Calculated properties

With r2SCAN, we obtain for Nb2O2F3 (space group #15) an electron effective mass m* of 1.60 m_0.
With r2SCAN, we obtain for Mg8Ag6Sn (space group #148) a resistivity–mean free path product along the worst axis of 18.9 ×10⁻¹⁶ Ω m².
With r2SCAN+U, we obtain for Sr2ZrMoO6 (space group #14) a magnitude of e²qQ/h at the Zr site of 22.7 MHz, a max. NQR freq. (Zr) of 6.54 MHz, a Vzz(Mo) of -12.0 ×10²¹ V/m², an asymmetry parameter η of the Mo EFG tensor of 0.15, a magnitude of e²qQ/h at the Mo site of 6.39 MHz and a max. NQR freq. (Mo) of 1.91 MHz.
Calculations on TlNpO3(TeO3) (space group P1) with HSE06 yield a theoretical smallest direct gap of 2.63 eV, a theoretical band gap in the presence of spin-orbit coupling of 2.31 eV and a theoretical lowest direct energy gap with spin–orbit effects of 2.33 eV.
With r2SCAN+rVV10, we obtain for RbKPb2As2 (space group #156) an electron effective mass m* of 0.27 m_0.
With r2SCAN, we obtain for the Mössbauer signal from 193Ir nuclei in V2Ir2Pd (space group #127) an Ir Mössbauer isomer shift with respect to iridium metal of 1.87 mm/s.
With r2SCAN, we obtain for Sr2CuZn7 (space group #115) an unscreened free-carrier plasma energy ħω_p of 5.48 eV, a minimum unscreened plasma energy over polarizations of 4.80 eV, an energy of the lowest plasmon mode of 10.72 eV, a −ε1/ε2 at 633 nm of 1.1, a solar absorptance of an opaque sample of 26 % and a daylight transmittance of a 10 nm film of 30 %.
With r2SCAN, we obtain for Rh8PdPt2 (space group #12) a volume-normalized absorption cross section of a small nanosphere in water (400–700 nm) of 6.9 μm²/μm³ and a volume-normalized absorption cross section of a small nanosphere in water (700–1350 nm) of 1.4 μm²/μm³.
With r2SCAN+rVV10, we obtain for Ba3TeS2 (space group P-3m1) an effective mass of conduction electrons within the a–b plane of 0.42 m_0 and an effective electron mass in the c direction of 0.45 m_0.
Calculations on RbCuUTe3 (space group #63) with r2SCAN+rVV10 yield a hole effective mass along [001] of 1.1 m_0 and a hole eff. mass (a direction) of 29 m_0.
Calculations on La4IrNSe2 (space group P2/m) with r2SCAN+rVV10 yield a ⟨V_Bader⟩(La) of 22.1 Å3, a ⟨V_Bader⟩(Ir) of 31.4 Å3, a ⟨V_Bader⟩(N) of 19.1 Å3 and a ⟨V_Bader⟩(Se) of 32.5 Å3.
With r2SCAN, we obtain for ZrTi2O (space group #65) a reflectivity (450 nm) of 54 %, a reflectivity (550 nm) of 56 %, a reflectivity (633 nm) of 58 % and a reflectivity (650 nm) of 58 %.
With r2SCAN, we obtain for La(SeO4)Cl (space group #12) a ΔHf of -1.95 eV per atom.
With r2SCAN, we obtain for Al2TeS4 (space group #87) a distance between the nearest aluminum and sulfur atoms of 2.27 Å and a distance between the nearest tellurium and sulfur atoms of 2.70 Å.
With r2SCAN+U, we obtain for post-perovskite Fe2O3 (space group #63) a ⟨V_Bader⟩(Fe) of 7.5 Å3 and a ⟨V_Bader⟩(O) of 10.9 Å3.
With r2SCAN, we obtain for Chevrel phase HoMo6Se8 (remark: metallic, and in good metals electrons carry most of the heat) a Pugh's ratio B/G of 2.07, a longitudinal speed of sound of 4.24 km/s, a shear-wave speed cs of 2.30 km/s, a Debye-averaged speed of sound of 2.57 km/s, a Debye characteristic temperature of 279 K and a minimum phonon thermal conductivity of 0.66 W m-1 K-1.
Calculations on SrCoNpO5 (space group #15) with r2SCAN+U shifted to the HSE06 gap yield an index of refraction at 589 nm for light polarized 13° from the c-axis of 2.10, an index of refraction for b-polarized light (589 nm) of 2.20 and a refractive index at 589 nm for light polarized at 37° to a of 2.22.
Calculations on Y2Au3Ga6 (space group P-62m) with r2SCAN yield a ΔHf of -0.58 eV per atom.
Calculations on Rb2YNpS4 (space group #10) with r2SCAN+rVV10 shifted to the HSE06 gap yield a theoretical onset–gap separation (E_onset − E_gap) of 0.10 eV, an E_onset (direct absorption, α = 10/μm) of 2.71 eV, an absorption coefficient at 589 nm from direct transitions of 0.78 per μm and an ideal solar cell efficiency for a 0.5 μm thick absorber with direct absorption only of 19.4 %.
Calculations on TaPd4In (space group #12) with r2SCAN (remark: metallic, and in good metals electrons carry most of the heat) yield a Pugh's ratio B/G of 4.39, a longitudinal speed of sound of 3.91 km/s, a shear-wave speed cs of 1.63 km/s, a Debye-averaged speed of sound of 1.85 km/s, a Debye characteristic temperature of 218 K and a minimum phonon thermal conductivity of 0.63 W m-1 K-1.
Calculations on Na4CeAc3S8 (space group #166) with r2SCAN+rVV10 yield a magnetic moment of 0.06 μB/atom.
With r2SCAN+SOC, we obtain for Na(H2S)(SeH) (space group #12) an energy separation of the spin-split valence bands of 0.00 meV, a coefficient α of the SOC-induced valence-band spin splitting of 0.00 eV Å, a SOC-induced conduction-band spin splitting of 0.00 meV and a SOC-induced spin-splitting parameter α (conduction band) of 0.00 eV Å.
With r2SCAN, we obtain for Y3Ir2Au (space group #123) a Fermi-level DOS projected onto Y 4d orbitals (per eV per Y atom) of 0.38, a Fermi-level DOS projected onto Ir 5d orbitals (per eV per Ir atom) of 0.31 and a Fermi-level DOS projected onto Au 5d orbitals (per eV per Au atom) of 0.080.
Calculations on Ti5C3As2 (space group R-3m) with r2SCAN yield a reflectivity (450 nm) of 48 %, a reflectivity (550 nm) of 47 %, a reflectivity (633 nm) of 51 % and a reflectivity (650 nm) of 52 %.
Calculations on La2Rh3AgAs4 (space group P-4m2) with r2SCAN yield a reflectivity (450 nm) of 41 %, a reflectivity (550 nm) of 39 %, a reflectivity (633 nm) of 40 % and a reflectivity (650 nm) of 42 %.
Calculations on Ca3Pt2Zn2P4 (space group #164) with r2SCAN yield a bulk modulus B0 of 90 GPa.
Calculations on CaYNi2 (space group #38) with r2SCAN yield a bulk modulus B0 of 56 GPa.
Calculations on RbLu(NH2)4 (space group #15) with r2SCAN yield a Rb 4p orbital occupancy per atom of 6.0, an occupied Rb 4p band center relative to the valence band maximum of -10.09 eV, a Lu 5d orbital occupancy per atom of 1.2, an occupied Lu 5d band center relative to the valence band maximum of -2.40 eV, a Lu 4f orbital occupancy per atom of 14 and an occupied Lu 4f band center relative to the valence band maximum of -2.07 eV.
With r2SCAN+rVV10, we obtain for RbPbPS4 (space group #62) a mean Bader charge on rubidium atoms of 0.85 e, a mean Bader charge on lead atoms of 1.16 e, a mean Bader charge on phosphorus atoms of 1.61 e and a mean Bader charge on sulfur atoms of -0.90 e.
Calculations on Rb6ZnCoO5 (space group Cm) with r2SCAN+U shifted to the HSE06 gap yield a theoretical onset–gap separation (E_onset − E_gap) of 0.37 eV, an E_onset (direct absorption, α = 10/μm) of 3.93 eV, an absorption coefficient at 589 nm from direct transitions of 0.00 per μm and an ideal solar cell efficiency for a 0.5 μm thick absorber with direct absorption only of 8.2 %.
With r2SCAN, we obtain for CaPa2F11 (space group #72) a ⟨V_Bader⟩(Ca) of 11.8 Å3, a ⟨V_Bader⟩(Pa) of 16.3 Å3 and a ⟨V_Bader⟩(F) of 16.0 Å3.
Calculations on V3NiRh4 (space group #51) with r2SCAN yield a Fermi-level DOS projected onto V 3d orbitals (per eV per V atom) of 0.87, a Fermi-level DOS projected onto Ni 3d orbitals (per eV per Ni atom) of 0.78 and a Fermi-level DOS projected onto Rh 4d orbitals (per eV per Rh atom) of 0.47.